compound	system	method	remark	result
4H-SiC(000-1) with an adlayer of H	reaction SiH2Cl2(g) + H* → SiH2Cl* + HCl(g) (exchange with a surface group; the two bonds swap partners) at a surface C atom, simulation box cross-sectional area: 0.98 nm2	r2SCAN+rVV10	its k-points omit Γ, so the gap may be too wide	energy of the slab's lowest unoccupied state relative to the vacuum level after reaction and removal of any gas-phase product -1.60 eV
hydroxylated α-cristobalite SiO2(101) (single silanols, 4.9 OH/nm²)	reaction O-AlMe2* + OH → O-AlMe(OH)* + Me (ligand's substitution by a radical; following O-H* + AlMe3 → O-AlMe2* + CH4; the grafted Al is bonded to one O and one OH of the surface), simulation box cross-sectional area: 1.63 nm2	HSE06-D3(BJ)//r2SCAN+rVV10	-	energy of the slab's lowest unoccupied state relative to the vacuum level after reaction and removal of any gas-phase product -1.29 eV
hydrogen-terminated silicon (111) with one Si-H bond per top-layer atom	etch step (*Si)SiI3 + H2O(g) → *SiH + SiI3(OH)(g) (H2O breaking the last Si-Si back bond), simulation box with 1.15 nm² in-plane area	r2SCAN+rVV10	its k-points omit Γ, so the gap may be too wide	slab LUMO energy vs. vacuum after reaction, with any gas-phase product removed -3.62 eV
(2×1) Ge(100) with one hydrogen atom chemisorbed on each atom of the surface dimers	etch step (*Ge)2(*GeH)GeF + HF(g) + HF(g) → (*Ge)2GeF2 + *GeH2 + HF(g) (HF breaking the Ge-Ge dimer bond, with a second HF as the proton's relay), simulation box with 1.28 nm² in-plane area	r2SCAN+rVV10	its k-points omit Γ, so the gap may be too wide	slab LUMO energy vs. vacuum after reaction, with any gas-phase product removed -3.79 eV
β-Si3N4(0001) with 6.0 NH2 and 6.0 NH per nm²	etch step (*N)2SnF2 + HF(g) + H2O(g) → (*N)SnF3···*NH + H2O(g) (HF adding across the Sn-N back bond, with H2O as the proton's relay; once the site has reacted with 1 HF; Sn in place of the reacting Si atom; the site also has a dative bond to *NH2), 1.50 nm² cell	HSE06-D3(BJ)//r2SCAN+rVV10	-	slab LUMO energy vs. vacuum after reaction, with any gas-phase product removed -0.98 eV
hydroxylated monoclinic ZrO2(-111), with 4.5 bridging OH per nm²	reaction O-H* + InMe3 → O-InMe2* + CH4 (first ligand exchange), simulation box cross-sectional area: 1.33 nm2	HSE06-D3(BJ)//r2SCAN+rVV10	-	energy of the slab's lowest unoccupied state relative to the vacuum level after reaction and removal of any gas-phase product -1.62 eV
Si0.5Ge0.5(100)-(2×1), with one H on each dimer atom	etch step (*Ge)2(*GeH)Si(OH) + H2O(g) + H2O(g) → (*Ge)2Si(OH)2 + *GeH2 + H2O(g) (H2O breaking the Si-Ge dimer bond, with a second H2O as the proton's relay), at the Si that starts bonded to O at 1.66, Ge at 2.39, Ge at 2.39 and Ge at 2.46 Å, whose 2.46 Å bond breaks, 1.22 nm² cell	r2SCAN+rVV10	its k-points omit Γ, so the gap may be too wide; one random arrangement of the alloy	slab LUMO energy vs. vacuum after reaction, with any gas-phase product removed -3.25 eV
AlN(10-10) with each surface Al terminated by one F and each surface N by one H	etch step *Al + *NH + HCl(g) + H2O(g) → *Al-Cl + *NH-H + H2O(g) (HCl splitting its H-Cl bond over Al and NH, with H2O as the proton's relay), simulation box with 0.93 nm² in-plane area	HSE06-D3(BJ)//r2SCAN+rVV10	-	slab LUMO energy vs. vacuum after reaction, with any gas-phase product removed -3.35 eV